DFT results

## Zr3Ti3GaSb2 in P-62m, Pb substituting for Sb, 1 in 6
PBEsol results
substitution energy: 1.5 eV

## BaCu2Al, (11-20) film, about 13 Å thick (on the ordered crystal's own axes)
PBEsol results
a-axis lattice constant: 6.137 Å
lattice parameter b: 7.405 Å
average nearest-neighbor distance ⟨d<sub>NN</sub>⟩: 2.624 Å
vertical distance between the top and bottom atoms: 11.46 Å

## CaCuBi in Pnma, (010) face, film thickness 6.9 Å
PBEsol+D3(BJ) results
IP: 3.6 eV

## MgHf<sub>2</sub>S<sub>4</sub> in C2/m, (001) face, film thickness 11.0 Å
PBEsol results
specific surface energy: 1.7 J m⁻²

## Pb2CdSTe2 in P-3m1, (10-10) surface, 11.3 Å film
r2SCAN+rVV10 results
specific surface energy: 0.5 J m⁻²

## Ta2O5 in Cmmm, Se substituting for O (site 3 of 3), 3.33% Se
HSE06 results
theoretical largest eigenvalue gap in the neighborhood of the Fermi level: 2.485 eV
theoretical occupied-unoccupied gap: 2.485 eV
lab value: undoped Ta2O5 (phase not stated): band gap = 4.2 eV (300 K)

## Sr<sub>2</sub>AgBi in Fm-3m, (110) face, film thickness 11.2 Å
TM results
remark: doubtful: it includes the strain energy of another functional's geometry
specific surface energy: 0.6 J m⁻²

## ordered Sc<sub>0.75</sub>In<sub>0.25</sub>N in Pmmn, (100) face, film thickness 8.0 Å
PET-OMat-S (machine-learned potential) results
specific surface energy: 2.3 J m⁻²